Simulation summary

r²SCAN predicts that B on the Si site (BSi) in orthorhombic Si2N2O (disilicon dinitride oxide) (Cmc2_1) (defect charge of -1) (remark: such values missed their lab check; the frozen core may make Si's shifts 10 to 20% too large) has an initial-state ΔBE(Si 2p) vs. defect-free crystal (single atom at r = 2.8 Å from defect center) of -0.87 eV, an initial-state Si 2p core-level shift (CLS) in binding energy vs. pristine bulk, mean over 4 atoms 2.9 Å from the defect centre of -0.83 eV, an initial-state Si 2p core-level binding-energy shift relative to the perfect crystal (single atom 3.0 Å from the defect center, lower value of the 2 inequivalent sites at that distance) of -0.83 eV and an initial-state Si 2p core-level binding energy shift relative to the pristine crystal for an atom 3.0 Å from the defect center (higher value of 2 inequivalent site types at that distance) of -0.71 eV.
r2SCAN ΔSCF gives an O atom (of a hydroxyl; neighbours Ga at 2.00 Å (which has 4 O), In at 2.05 Å (6 O); H at 0.979 Å; 0.98 Å from the defect) at interstitial H (charge -1; as a hydroxyl; nearest metals Ga at 2.5 Å, In at 2.6 Å, Ga at 2.7 Å, Ga at 3.0 Å and Ga at 3.1 Å) in a-InGaO (In:Ga = 1:5) (remark: a learned potential made the glass; metals trap two of the electrons, and in HSE06 such forms are almost never as stable as charge +1; without the cell's charged background, about 0.2 eV higher per unit of positive charge) an O 1s BE shift vs. mean O BE of the defect-free film of 0.22 eV.
HSE06 on r2SCAN geometries gives an In atom (bonded to 4 O; to 5 O without the defect; 2.16 Å from the defect) at an O vacancy (charge 0; the missing O was bonded to 2 In and 2 Zn; nearest metals In at 1.7 Å, Zn at 2.1 Å, In at 2.2 Å, Zn at 2.6 Å and Ga at 3.2 Å) in amorphous InGaZnO_x (In/Ga/Zn molar ratio 3/1/1) (remark: such values missed their lab check, which had only other elements; a learned potential made the glass) a ¹¹⁵In C_Q of 336 MHz.
DFT-LDA gives perovskite CaTiO3 with 4 Ca replaced by La and 4 Ti by Ga in a supercell of 8 formula units (single stress-free SQS, space group P1, pseudocubic axes a ≤ b ≤ c, single-domain response at 0 K and constant strain) (remark: the same calculation in r2SCAN+rVV10 missed its lab check; the perovskite cell's tilts and polarity may come from its cation order; r2SCAN+rVV10 overestimates undoped CaTiO3's permittivity) a large-signal permittivity along b over ±1 MV/cm of 58.8, an induced polarization along b at 1 MV/cm (stiffer sense) of 4.96 μC/cm², a stored energy density at 1 MV/cm along the b axis for the stiffer field polarity of 2.33 J/cm³, an induced polarization ΔP at E = 1 MV/cm in the more polarizable sense of b of 5.28 μC/cm² and an energy-storage density W at E = 1 MV/cm (E ∥ b, softer polarity) of 2.52 J/cm³.
ωB97M-V//ωB97X-D3(BJ) gives gaseous FeCp(SiH3)(CO) (name: carbonyl(cyclopentadienyl)(silyl)iron) (remark: the singlet is spin-contaminated, so the true gap may differ much) a singlet–triplet electronic energy gap (E_S − E_T) of 0.39 eV.
r2SCAN+rVV10 predicts that a vacuum-separated ZrO2 (010) slab containing 6 cation layers and constructed from the monoclinic structure (space group P21/c) (after adsorption of 1 H2O per 27 Å² on each of the two surfaces) (remark: not checked against measurements; sensitive to the arrangement of H; the k-mesh can miss a band edge) has a χ (from bulk CBM, face with higher E_vac) of 2.96 eV and an electron affinity from the bulk CBM at the surface with the lower vacuum level of 2.69 eV.
r2SCAN+rVV10 predicts that wurtzite GaN with Sc on 33.3% of the cation sites, with the dopants filling adjacent basal planes in turn (stress-free, Ga32Sc16N48 cell) has a cell parameter a of 3.279 Å and a lattice constant c of 5.280 Å.
ωB97M-V//ωB97X-D3(BJ) gives the gas-phase dissociation SiClBr3⁺ → SiBr3⁺ + Cl (remark: not checked against measurements) a dissociation energy D_0 of 1.72 eV.
PBEsol on r2SCAN geometries gives vacancy-mediated Ag diffusion in tetragonal Ti2N (dititanium nitride) (P4_2/mnm) (on the Ti sublattice, in a pair with one Ti vacancy) (remark: not checked against measurements; activation energies built on it missed their lab check) a migration energy along [001] of 2.49 eV, an upper bound on the 3D migration barrier of 2.62 eV and a highest saddle-point energy for solute jumps, relative to the most stable solute–vacancy pair of 0.71 eV.
LAK + Boltzmann transport with a constant mean free path gives beta-brass (CuZn) (Pm-3m) (r2SCAN structure) (remark: not checked against measurements) a relative resistivity change in a transverse magnetic field (orbital effect, averaged over three axes, B times mean free path of 100 T nm) of 0.70 %, a relative resistivity change in a transverse magnetic field (orbital effect, averaged over three axes, B times mean free path of 1000 T nm) of 14 %, an ordinary (orbital) longitudinal magnetoresistance averaged over three axes at a field–mean-free-path product of 100 T nm of 0.12 % and an ordinary (orbital) longitudinal magnetoresistance averaged over three axes at a field–mean-free-path product of 1000 T nm of 5.6 %.
r²SCAN gives S at the coincidence interface of Ru(0001) with Al-terminated α-Al2O3(0001) (most energetically favourable site, 1 impurity atom per 0.76 nm², cell matching 3:1, misorientation 30°, strain on Al2O3 -1.6%/-1.6%) (remark: an idealized interface, with no sites tried inside the Al2O3; a lower structure may exist) a solute-to-nearest-Ru distance for the S solute of 2.34 Å, a solute-to-nearest-Al distance for the S solute of 2.77 Å, a solute-to-nearest-O distance for the S solute of 2.80 Å and a Voronoi volume of the S solute of 13.5 Å³.
ωB97M-V//r2SCAN+rVV10 gives hexafluoroacetylacetone (enol) adsorbed on hydroxylated monoclinic HfO2(-111), with 2.3 terminal OH and 2.3 bridging OH per nm² (coverage 0.76 per nm², intact) (remark: not checked against measurements; at best metastable, as a reacted form is lower in r2SCAN+rVV10; a bond of the surface opens) an adsorption energy (negative if bound) of -1.99 eV.